Calculated properties

[r²SCAN] La2NiPt4Si3 (space group P-4m2): field gradient Vzz (Ni) = 0.21 ×10²¹ V/m²
[r²SCAN] Sc3Co2IrSn3 (space group P-62m): field gradient Vzz (Ir) = 28.4 ×10²¹ V/m², field gradient's asymmetry (Ir) = 0.05, quadrupole coupling size (Ir) = 560 MHz, highest NQR line (Ir) = 280 MHz
[r²SCAN] Sr3Ir2Zn4 (space group C2/m): field gradient Vzz (Ir) = 11.6 ×10²¹ V/m², field gradient's asymmetry (Ir) = 0.62, quadrupole coupling size (Ir) = 230 MHz, highest NQR line (Ir) = 122 MHz
[r²SCAN] Pr2AuP2O (space group C2/m): field gradient Vzz (Au) = 55.2 ×10²¹ V/m², field gradient's asymmetry (Au) = 0.33, quadrupole coupling size (Au) = 730 MHz, highest NQR line (Au) = 372 MHz, field gradient's asymmetry (O) = 0.35
[r²SCAN] Ba3Pd3Au (space group C2/m): field gradient Vzz (Au) = 31.2 ×10²¹ V/m², field gradient's asymmetry (Au) = 0.13, quadrupole coupling size (Au) = 413 MHz, highest NQR line (Au) = 207 MHz
[r²SCAN] Sr2PtAgSn2 (space group Pmc2_1): field gradient Vzz (Pt) = 15.2 ×10²¹ V/m², field gradient's asymmetry (Pt) = 0.23
[r²SCAN] Mg3AuAl3Ge2 (space group P-62m): field gradient Vzz (Au) = -4.27 ×10²¹ V/m², field gradient's asymmetry (Au) = 0.00
[r²SCAN] NiIr2Pd (space group R-3m): field gradient Vzz (Ni) = 0.20 ×10²¹ V/m², quadrupole coupling size (Ni) = 0.772 MHz, highest NQR line (Ni) = 0.386 MHz, field gradient Vzz (Ir) = 5.42 ×10²¹ V/m², field gradient's asymmetry (Ir) = 0.00
[r2SCAN+rVV10] HgMnAl4Se8 (space group P-4): field gradient Vzz (Hg) = 4.04 ×10²¹ V/m², field gradient's asymmetry (Hg) = 0.00, quadrupole coupling size (Hg) = 37.8 MHz, highest NQR line (Hg) = 18.9 MHz
[r²SCAN] Pd5Cu4Au4 (space group I4/m): field gradient Vzz (Au) = 5.67 ×10²¹ V/m², field gradient's asymmetry (Au) = 0.55, quadrupole coupling size (Au) = 75.0 MHz, highest NQR line (Au) = 39.3 MHz
[r²SCAN] MnPd4Pt (space group P2/m): field gradient Vzz (Pt) = 3.93 ×10²¹ V/m², field gradient's asymmetry (Pt) = 0.72
[r²SCAN] Eu3Au2 (space group R-3): field gradient Vzz (Au) = -11.4 ×10²¹ V/m², field gradient's asymmetry (Au) = 0.73, quadrupole coupling size (Au) = 151 MHz, highest NQR line (Au) = 82.1 MHz
[r²SCAN] Sr2Ca6IrPd (space group Fm-3m): field gradient Vzz (Pd) = 0.00 ×10²¹ V/m²
[r2SCAN+rVV10] AuCl3 (space group P2_1/c): field gradient Vzz (Au) = -6.40 ×10²¹ V/m², field gradient's asymmetry (Au) = 0.90, quadrupole coupling size (Au) = 84.7 MHz, highest NQR line (Au) = 47.7 MHz
[r²SCAN] Nb2PdAu (space group P4/mmm): field gradient Vzz (Au) = -11.0 ×10²¹ V/m², field gradient's asymmetry (Au) = 0.00, quadrupole coupling size (Au) = 146 MHz, highest NQR line (Au) = 72.8 MHz
[r²SCAN] HfRhPtCu (space group Pmmm): field gradient Vzz (Hf) = -5.28 ×10²¹ V/m², field gradient's asymmetry (Hf) = 0.90, quadrupole coupling size (Hf) = 430 MHz, highest NQR line (Hf) = 84.2 MHz
[r²SCAN] Fe2PtAu (space group Pmmm): field gradient Vzz (Pt) = -3.80 ×10²¹ V/m², field gradient's asymmetry (Pt) = 0.97, field gradient Vzz (Au) = -8.26 ×10²¹ V/m², field gradient's asymmetry (Au) = 0.51
[r²SCAN] Rb3CaHg2F9 (space group P-3m1): field gradient Vzz (Hg) = 0.35 ×10²¹ V/m², field gradient's asymmetry (Hg) = 0.00
[r²SCAN] YRhCuAu (space group Pmmm): field gradient Vzz (Au) = 17.0 ×10²¹ V/m², field gradient's asymmetry (Au) = 0.60, quadrupole coupling size (Au) = 225 MHz, highest NQR line (Au) = 119 MHz
[r²SCAN] La3Ir4Sn4 (space group I-43m): field gradient Vzz (Ir) = -3.88 ×10²¹ V/m², field gradient's asymmetry (Ir) = 0.00
[r²SCAN] SrPtGaAl2 (space group I4mm): field gradient Vzz (Pt) = -5.44 ×10²¹ V/m², field gradient's asymmetry (Pt) = 0.00
[r²SCAN] Mg3IrPt2In3 (space group P-62m): field gradient Vzz (Ir) = 20.2 ×10²¹ V/m², field gradient's asymmetry (Ir) = 0.00
[r²SCAN] K2Os(NO)(NO2)2Cl3 (space group P21/m): field gradient Vzz (Os) = -4.85 ×10²¹ V/m², field gradient's asymmetry (Os) = 0.00, quadrupole coupling size (Os) = 101 MHz, highest NQR line (Os) = 50.5 MHz
[r²SCAN] Y3IrPt2In3 (space group P-62m): field gradient Vzz (Pt) = 31.1 ×10²¹ V/m², field gradient's asymmetry (Pt) = 0.00